Computed values

According to DFT (PBE), orthorhombic TaNbBN (Cmcm, #63) has a magnetic moment of 0.0 μB/atom.
At the r2SCAN+rVV10 level, tetragonal Eu2IBrF2 (P4mm, #99) (remark: the magnetic order is undecided) shows a magnetic moment of 2.3 μB/atom.
According to r2SCAN+rVV10, rhombohedral Pb3Ta4O13 (R3m, #160) has a magnetic moment of 0.0 μB/atom.
At the DFT (r2SCAN) level, monoclinic NiTeO4 (P21/c, #14) shows a magnetic moment of 0.0 μB/atom.
At the r2SCAN+rVV10 level, cubic ScVCrSn (F-43m, #216) shows a magnetic moment of 0.0 μB/atom.
According to DFT (r2SCAN), trigonal Zr4CuP5 (P-3m1, #164) has a magnetic moment of 0.0 μB/atom.
According to r2SCAN+rVV10, NiPdTe (P4/nmm) has a magnetic moment of 0.0 μB/atom.
According to DFT (r2SCAN), orthorhombic TaNb3B4 (Pmm2, #25) has a magnetic moment of 0.0 μB/atom.
According to DFT (PBE), NdS (Fm-3m) (remark: 4f moments left out) has a magnetic moment of 0.0 μB/atom.
According to DFT (PBE), monoclinic RbNbBr6 (C2/c, #15) has a magnetic moment of 0.0 μB/atom.
According to rev-vdW-DF2, monoclinic PtBr2 (C2/m, #12) has a magnetic moment of 0.0 μB/atom.
At the DFT (r2SCAN) level, orthorhombic Sc2TiBeC4 (Immm, #71) shows a magnetic moment of 0.0 μB/atom.
According to DFT (PBE), pyrite-type ZnS2 has a magnetic moment of 0.0 μB/atom.
According to DFT (r2SCAN), tetragonal Fe2Co4BeB2 (I4/mcm, #140) has a magnetic moment of 1.2 μB/atom.
At the DFT (r2SCAN) level, orthorhombic ZrTcS2Br2 (Imm2, #44) shows a magnetic moment of 0.0 μB/atom.
According to DFT (r2SCAN), Cd3Sb5O14 (P1) has a magnetic moment of 0.0 μB/atom.
At the DFT (PBE) level, trigonal CsZr2F9 (P321, #150) shows a magnetic moment of 0.0 μB/atom.
At the r2SCAN+rVV10 level, Na2S·5H2O (Cmcm) shows a magnetic moment of 0.0 μB/atom.
According to r2SCAN+rVV10, trigonal K2LiCrI6 (P-3m1, #164) has a magnetic moment of 0.0 μB/atom.
At the DFT (r2SCAN) level, tetragonal NbCo2Pt (I4/mmm, #139) shows a magnetic moment of 0.0 μB/atom.
At the r2SCAN+rVV10 level, monoclinic YICl (P21/m, #11) shows a magnetic moment of 0.0 μB/atom.
According to r2SCAN+U, cubic Ba2MoReO6 (Fm-3m, #225) has a magnetic moment of 0.1 μB/atom.
At the DFT (r2SCAN) level, monoclinic CaFe2Ge2 (C2/m, #12) shows a magnetic moment of 0.0 μB/atom.
According to DFT (PBE), orthorhombic CsTl4Cl5 (Cmcm, #63) has a magnetic moment of 0.0 μB/atom.
According to DFT (PBE), rhombohedral Mn3(BO3)4 (R32, #155) has a magnetic moment of 0.0 μB/atom.
According to r2SCAN+U, cubic Cs2MoBr6 (Fm-3m, #225) (remark: the magnetic order is undecided) has a magnetic moment of 0.2 μB/atom.
At the r2SCAN+rVV10 level, Li3InBr6 (C2/m) shows a magnetic moment of 0.0 μB/atom.
According to r2SCAN+rVV10, tetragonal CdTl2SnPo4 (I-42m, #121) has a magnetic moment of 0.0 μB/atom.
According to DFT (PBE), Pd3Ga (I4/mcm) has a magnetic moment of 0.0 μB/atom.
According to DFT (r2SCAN), β-TiFeH (Pmma, #51) has a magnetic moment of 0.3 μB/atom.
According to DFT (r2SCAN), EuBe2Ge2 (I4/mmm) has a magnetic moment of 1.4 μB/atom.
According to DFT (PBE), rhombohedral SiB6 (R-3m, #166) has a magnetic moment of 0.0 μB/atom.